GGA-PBEsol run on Mg2Ga (space group P4/nmm), on the lattice of Mg2Si finished: electronic density of states near the Fermi level (within about 0.2 eV) = 0.372 states/eV per atom, direction-averaged Drude plasma frequency = 6.353 eV, ω_p (basal plane) = 6.915 eV, Drude ħω_p (c-axis component) = 5.043 eV, mean ρ_0 × λ over crystal directions = 11.51 10⁻¹⁶ Ω m², (ρλ)_ab = 10.13 10⁻¹⁶ Ω m²
GFN1-xTB (tight binding) run on Be4Te3O (space group P-43m) (remark: without LO-TO splitting) finished: highest optical phonon frequency at Γ = 675 cm-1
GGA-PBEsol run on NiCo2SiGe (space group P-6m2), at 3 GPa finished: V/N = 11.8 Å³ per atom
SOGGA run on KAg2 (space group Imma) finished: V/N = 25.3 Å³ per atom
HISS+SOC run on SnPtS2Se2 (space group C2/m) finished: calculated band gap = 1.38 eV
HSE run on ZrHfZn (space group I4mm), on the lattice of ZrTiZn finished: frequency of the lowest Γ-point optical mode (negative values denote imaginary frequencies) = 156.2 cm-1
r2SCAN+SOC run on NaZnSeH (space group R-3m) finished: m_h* (harmonic average over directions) = 0.599 m_0
r²SCAN run on CsAt (space group Pm-3m) finished: V/N = 52.6 Å³ per atom
r²SCAN run on NiAu3In8 (space group Pm-3m) finished: bulk modulus K = 76 GPa
GGA-PBEsol run on TaNbBi2 (space group Pmm2), +2% biaxial strain in the (010) plane (remark: doubtful: it relaxed to a cell whose proportions differ from the given one's by over 8%; without LO-TO splitting) finished: highest optical phonon frequency at Γ = 210 cm-1
LDA run on Cu3PS4 (space group P-43m) finished: electronic density of states near the Fermi level (within about 0.2 eV) = 0.163 states/eV per atom
GGA-PBEsol run on cobalt carbodiimide (space group P63/mmc), -1% biaxial strain in the (0001) plane finished: electronic density of states near the Fermi level (within about 0.2 eV) = 0.355 states/eV per atom, total energy per atom referenced to zero strain = 1.250 meV atom⁻¹, half-trace of the in-plane stress tensor (compression negative) = -2.377 GPa
GGA-PBEsol run on ScCo2Pb (space group Fm-3m) finished: frequency of the lowest Γ-point optical mode (negative values denote imaginary frequencies) = 168.1 cm-1
PET-OMat-S (machine-learned potential) run on CsOsF6 (space group R-3) finished: frequency of the lowest Γ-point optical mode (negative values denote imaginary frequencies) = 46.19 cm-1
r²SCAN run on Sc2AlInO6 (space group P21/c) finished: static dielectric constant = 28.0
r²SCAN run on SnGe (space group Cm) finished: calculated density = 5.782 g/cm³, average nearest-neighbor distance ⟨d_NN⟩ = 2.672 Å, cell parameter a = 7.669 Å, b-axis length = 4.027 Å, lattice parameter c = 7.999 Å, lattice angle β of the conventional cell = 117.2 °
PET-OMat-S (machine-learned potential) run on HfSnO4 (space group Cmmm), 1 + 1 superlattice finished: V/N = 12.7 Å³ per atom
HSE run on Al5Y (space group P4/mmm) (remark: doubtful) finished: electronic density of states near the Fermi level (within about 0.2 eV) = 0.423 states/eV per atom
r²SCAN run on Cs4TlCl5 (space group I4), +2.4% uniaxial strain along [100] (remark: without LO-TO splitting) finished: highest optical phonon frequency at Γ = 124 cm-1
GGA-PBEsol run on MgBeZn2S4 (space group R3m) finished: elastic tensor component C13 = 45.23 GPa, elastic tensor component C33 = 148.7 GPa, elastic tensor component C44 = 24.15 GPa, VRH Poisson's ratio = 0.321, polycrystalline longitudinal elastic wave velocity v_l = 5.977 km s⁻¹, polycrystalline shear wave velocity = 3.072 km s⁻¹
HSE run on Ga3Al2N4P (space group Cm), -1% biaxial strain in the (010) plane finished: calculated smallest valence-to-conduction band gap at the same k-point = 1.659 eV, total energy per atom referenced to zero strain = 2.898 meV atom⁻¹, half-trace of the in-plane stress tensor (compression negative) = -3.781 GPa
PBEsol+DMFT run on fct iron platinum, at 12 GPa finished: largest long-lived d-shell local moment in the paramagnetic state = 2.506 Bohr magnetons, max. instantaneous d moment = 2.767 Bohr magnetons
PBEsol+SOC run on TiPtIn (space group P63/mmc) finished: electronic density of states near the Fermi level (within about 0.2 eV) = 0.695 states/eV per atom
HISS run on MgMn4Se2Te3 (space group I-4m2) finished: net spin moment = 2.00 Bohr magnetons per atom
HSE03+SOC run on Hf2CrIn (space group P4/mmm), +2.4% uniaxial strain along [100], other dimensions held finished: electronic density of states near the Fermi level (within about 0.2 eV) = 0.411 states/eV per atom, average Fermi velocity = 4.009 10⁵ m/s, total energy per atom referenced to zero strain = 7.295 meV atom⁻¹, longitudinal stress in uniaxial tension (+) or compression (−) = 4.904 GPa
r²SCAN run on LiZn2ScSe4 (space group I-42m), at 1.5 GPa finished: frequency of the lowest Γ-point optical mode (negative values denote imaginary frequencies) = 67.23 cm-1, ε_∞ (isotropic average) = 5.720, orientationally averaged refractive index in the long-wavelength limit = 2.392, signed birefringence (n_ε − n_ω) = 0.064
GGA-PBEsol run on Ag2Cu3Al2 (space group C2/m) finished: V/N = 13.7 Å³ per atom
r²SCAN run on Hf2ZrIr6Pt3 (space group C2/m), +1.5% biaxial strain in the (001) plane finished: largest Zr–ligand distance in the first coordination shell = 2.862 Å, ε_zz (z normal to the (001) plane) = -0.788 %
LDA run on α-CF4 (space group C2/c) finished: frequency of the lowest Γ-point optical mode (negative values denote imaginary frequencies) = 43.89 cm-1
GGA-PBEsol run on Rb3KI4 (space group Cmmm), -1% biaxial strain in the (001) plane finished: total energy per atom referenced to zero strain = 0.592 meV atom⁻¹, half-trace of the in-plane stress tensor (compression negative) = -0.205 GPa
PET-OMat-S (machine-learned potential) run on Cd2Hg2S3Te (space group Pc) finished: V/N = 28.9 Å³ per atom
r2SCAN+D3(BJ) run on GaAlO3 (space group R3m), at 1.5 GPa finished: frequency of the lowest Γ-point optical mode (negative values denote imaginary frequencies) = 149.7 cm-1, orientation-averaged phonon thermal conductivity at 300 K = 6.618 W m⁻¹ K⁻¹, lattice thermal conductivity perpendicular to the c axis at 300 K = 6.281 W m⁻¹ K⁻¹, phonon thermal conductivity along the c-axis at 300 K = 7.292 W m⁻¹ K⁻¹, κ_l,avg (300 K, no isotope scattering) = 6.638 W m⁻¹ K⁻¹